First-principles data

PBE run on Ba3HfO9Pb2 [P4/mmm, #123] finished: density = 8.003 g/cm³, mean distance to the nearest neighbour = 2.308 Å, lattice constant a = 4.299 Å, lattice constant c = 12.90 Å, mean distance from the Pb site to its 5 nearest neighbours = 2.158 Å
LAK run on IrMn [P4/mmm] finished: density of states within about 0.2 eV of the Fermi level = 0.706 states/eV per atom, mean Fermi velocity = 5.389 10⁵ m/s, spin polarisation near the Fermi level = 19.46 %